Formula	Symmetry	Functional	Elastic constant C33 [GPa]	Elastic constant C44 [GPa]	Drude plasma energy (mean over directions) [eV]	Drude plasma energy (in the basal plane) [eV]	Drude plasma energy (along c) [eV]	Resistivity times mean free path, ρλ (mean over directions) [10⁻¹⁶ Ω m²]
LuIr$_{2}$Al$_{3}$	P6/mmm, no. 191	DFT-PBEsol	366.7	82.48	5.120	3.987	6.844	11.76
LaCuIn	P63/mmc	DFT-PBEsol	46.19	28.78	4.586	3.980	5.606	11.51